Crystal; Symmetry; Theory; Largest atom-resolved magnetic moment [μB]; Magnetisation μ_0M [T]; min(E_non-FM) − E_FM [meV per magnetic atom]
CuFeHf2O6; Pca21; r2SCAN+U; 3.68; 0.00; -71